DFT results

## rhombohedral LaAlS3 [#167], +1.5% uniaxial strain parallel to [1-100]
HSE results
lattice constant a: 6.807 Å
c lattice constant: 15.45 Å
volumetric mass density: 4.263 g/cm^3
⟨dNN⟩: 2.474 Å
minimum first-shell coordination distance d_min of S: 2.371 Å
first-shell S bond distance (max.): 2.426 Å

## VAu7 [I4/mmm]
WC results
average DOS within approximately ±0.2 eV of the Fermi level: 0.595 states/eV per atom
spin polarisation near the Fermi level: 53.40 %
largest on-site spin moment: 2.410 Bohr magnetons

## hexagonal Ag9InSn2 [#187], biaxially strained by +1.5% in the (0001) plane
GGA-PBEsol results
average volume per atom: 18.9 Å^3/atom

## orthorhombic CSe2 [#64], at 3 gigapascals
r²SCAN+D3(BJ) results
lattice constant a: 5.973 Å
b: 5.409 Å
c lattice constant: 8.649 Å
volumetric mass density: 4.040 g/cm^3
⟨dNN⟩: 1.690 Å

## tetragonal Ti2MoCo6Al3 [#123]
LDA results
remark: doubtful
magnetic moment per atom: 0.00 μB/atom

## tetragonal Ta2Ni2Al [#127]
MACE-MPA-0 (machine-learned potential) results
remark: without LO-TO splitting
highest-frequency Γ mode without LO–TO splitting: 282 cm⁻¹

## tetragonal Rh4CuAl5 [#123], biaxially strained by +1.2% in the (001) plane
SOGGA11 results
E_strained − E_unstrained: 2.986 meV per atom
mean in-plane normal stress in the tension-positive convention: 3.301 GPa

## rhombohedral Mg2InN [#166]
LDA results
formation enthalpy: -0.74 eV per atom

## cubic Au2CoSn [#225]
rev-vdW-DF2 results
remark: not the ground state
average volume per atom: 17.3 Å^3/atom

## MgCu2ZnO4 [Pmm2]
LDA results
magnetic moment per atom: 0.00 μB/atom

## rhombohedral Zr3TaV8 [#160]
r²SCAN results
average DOS within approximately ±0.4 eV of the Fermi level: 1.671 states/eV per atom

## MnFe2Ni2Ir7 [Cmm2]
HSE results
average DOS within approximately ±0.4 eV of the Fermi level: 0.573 states/eV per atom
spin polarisation near the Fermi level: 5.49 %
largest on-site spin moment: 4.069 Bohr magnetons

## LiVIrAl [F-43m]
GGA-PBEsol results
shear modulus (VRH average): 98.74 GPa
Hill Young's modulus EH: 249.7 GPa
c11: 258.2 GPa
c12: 135.9 GPa
c44: 136.1 GPa
isotropic Poisson ratio (VRH): 0.264

## tetragonal BaMoS4 [#88]
LAK results
electron effective mass m*: 1.21 mₑ

## UPtSn [P-62m], +1.5% uniaxial strain along [1-100]
HISS results
average DOS within approximately ±0.2 eV of the Fermi level: 0.208 states/eV per atom
spin polarisation near the Fermi level: 38.87 %
largest on-site spin moment: 2.715 Bohr magnetons

## monoclinic Sc2OIBr [#12]
r²SCAN+D3(BJ) results
formation enthalpy: -2.33 eV per atom

## rhombohedral Rh2CoPtAl4 [#166], biaxially strained by +2% in the (0001) plane
GGA-PBEsol results
lattice constant a: 4.273 Å
c lattice constant: 20.30 Å
volumetric mass density: 8.811 g/cm^3
⟨dNN⟩: 2.488 Å
minimum first-shell coordination distance d_min of Al: 2.444 Å
first-shell Al bond distance (max.): 3.101 Å

## trigonal HfZr2O6 [#164]
LDA results
formation enthalpy: -3.90 eV per atom

## HfWS4 [C2/m], on the lattice of HfTiS4
HSE06+D3(BJ) results
calculated band gap: 0.00 eV

## C2H3AuClN [P21/m]
evGW0@r²SCAN results
calculated Eg^dir: 6.315 eV

## HgCN2 [P21/c], -0.5% biaxial strain in the (001) plane
r²SCAN+rVV10 results
strong-absorption onset (α = 10 μm⁻¹): 3.219 eV
optical reflectance for 589 nm light: 16.79 %
refractive index n (λ = 589 nm): 2.388
k at 589 nm: 0.000
refractive index n (λ = 193 nm): 2.095
k at 193 nm: 1.182

## trigonal HfZr3Si2C6 [#156]
PET-MAD-S 1.6 (machine-learned potential) results
average volume per atom: 14.4 Å^3/atom

## tetragonal VMoPt8 [#83]
SevenNet-0 (machine-learned potential) results
K0: 259 GPa

## PdSiTe [Pca21]
HSE12 results
calculated band gap: 0.00 eV